Computed values

Fe3PtNi4 (C2/m) (-4.5% biaxial strain in the (010) plane, other dimensions held) was studied in r2SCAN meta-GGA, where its net magnetic moment μ equals 1.45 μB per atom.
Within WC, BaSrMnZn2As2O2 (I4mm) is found to have a net magnetic moment μ of 0.54 μB per atom.
monoclinic PbCuF4 (No. 12) was studied in WC (remark: doubtful: a missing or small moment may come from starting with too little spin, or none), where its net magnetic moment μ equals 0.00 μB per atom.
monoclinic Cs2NiRhS4 (No. 13) (uniaxial strain ε = -3% along [010]) was studied in DFT (PBEsol), where its net magnetic moment μ equals 0.12 μB per atom.
Within AM05, Ni2VTaO6 (R3) is found to have a net magnetic moment μ of 0.18 μB per atom.
cubic Ca2CoPO6 (No. 225) was studied in r2SCAN meta-GGA, where its net magnetic moment μ equals 0.40 μB per atom.
Within PBEsol+SOC, trigonal Ba2MnO3 (No. 164) is found to have a net magnetic moment μ of 0.83 μB per atom.
Within MGGAC, Pt3RuNi4 (Pmm2) is found to have a net magnetic moment μ of 0.45 μB per atom.
tetragonal TaIrNi2 (No. 123) (constrained to the TaCoNi2 lattice) was studied in AM05, where its net magnetic moment μ equals 0.00 μB per atom.
tetragonal Fe4Co3 (No. 139) (4 GPa) was studied in DFT (PBEsol), where its net magnetic moment μ equals 2.23 μB per atom.
Within r2SCAN meta-GGA, monoclinic Y5Rh2O12 (No. 12) is found to have a net magnetic moment μ of 0.16 μB per atom.
Within r2SCAN meta-GGA, Sr2Rh2Ru (Immm) is found to have a net magnetic moment μ of 0.34 μB per atom.
Within r2SCAN meta-GGA, orthorhombic ZrCrSi4C6 (No. 25) (uniaxial strain ε = -1% along [001]) is found to have a net magnetic moment μ of 0.16 μB per atom.
tetragonal Sc2Ni9Ga (No. 123) was studied in r2SCAN meta-GGA, where its net magnetic moment μ equals 0.18 μB per atom.
tetragonal Nb2VPt (No. 131) (AFM, alternating (100) planes) was studied in HSE06 hybrid DFT, where its net magnetic moment μ equals 0.00 μB per atom.
Within r2SCAN meta-GGA, D019 Ni3In (spin-polarized, FM) is found to have a net magnetic moment μ of 0.21 μB per atom.